First-principles data

compound	symmetry	system	theory	remark	result
(110)-oriented Al3 Zn1 surface	P4/mmm, tetragonal	6.0 Å slab	HISS	-	calculated band gap E_g 0.00 eV
(001)-oriented Ta10 W1 surface	C2/m, monoclinic	18.5 Å slab	r2SCAN	-	WF 3.91 eV
Ag6 Au5 Ga1	C2/m, monoclinic	neutral vacancy on the gold sublattice (next to 6 Ag and 6 Au), 36-atom supercell, referenced to the pure elements	SOGGA	doubtful: it includes the strain energy of another functional's geometry	formation energy E_f 1.28 eV
Fe1 Nb2 S6	C2/m, monoclinic	atomically thin sheet, 1-layer slab	r2SCAN	doubtful: it includes the strain energy of another functional's geometry	ΔH_f -0.93 eV per atom
(001)-oriented Cr1 Ru2 surface	C2/m, monoclinic	6.0 Å slab	PBEsol	-	WF 5.01 eV
Al1 Sr6 Zn5	P2/m, monoclinic	-	PBEsol	-	DOS within ~0.4 eV of E_F 0.675 states/eV per atom
Mn(dca)2	P4_2/mnm, tetragonal	boron replacing carbon, 12.5% B doping	PBEsol+U	not the ground state	cell spin magnetic moment 9 μ_B; maximum atom-resolved spin moment 4.588 μ_B
Au1 Cr4 In1 S8	F-43m, cubic	neutral indium antisite on the chromium site, 28 atoms/cell	HSE06	-	calculated width of the largest electronic gap close to E_F 0.935 eV; calculated ε(lowest unoccupied) − ε(highest occupied) 0.935 eV; cell spin magnetic moment 21 μ_B; maximum atom-resolved spin moment 2.984 μ_B